Simulation summary

Ca$_4$AuGa (C2/c) was studied in r2SCAN, where its zz component of the Au electric-field-gradient tensor in its principal axis system equals 12.9 ×10²¹ V/m², its quadrupole asymmetry parameter for gold equals 0.36, its magnitude of the Au quadrupole coupling constant equals 170 MHz and its position of the highest-frequency peak in the gold NQR spectrum equals 86.8 MHz.
CaLaIr (Pnma) was studied in r2SCAN, where its zz component of the Ir electric-field-gradient tensor in its principal axis system equals -37.2 ×10²¹ V/m², its quadrupole asymmetry parameter for iridium equals 0.01, its magnitude of the Ir quadrupole coupling constant equals 734 MHz and its position of the highest-frequency peak in the iridium NQR spectrum equals 367 MHz.
Within r2SCAN, La$_2$Ir (Pnma) is found to have a zz component of the Ir electric-field-gradient tensor in its principal axis system of 7.68 ×10²¹ V/m², a quadrupole asymmetry parameter for iridium of 0.58, a magnitude of the Ir quadrupole coupling constant of 151 MHz and a position of the highest-frequency peak in the iridium NQR spectrum of 79.9 MHz.
Within r2SCAN, HfZrMo (I4mm) is found to have a zz component of the Mo electric-field-gradient tensor in its principal axis system of 4.86 ×10²¹ V/m², a magnitude of the Mo quadrupole coupling constant of 2.59 MHz and a position of the highest-frequency peak in the molybdenum NQR spectrum of 0.776 MHz.